DFT results

Formula	Symmetry	Functional	Result
rhombohedral BaNiF6	#166	r²SCAN+U	mean Bader basin volume (Ba) 22.6 Å³; mean Bader basin volume (Ni) 6.0 Å³; mean Bader basin volume (F) 13.2 Å³
tetragonal Zr5TaRu4	#123	DFT (r2SCAN)	states at the Fermi level 0.43 per eV per atom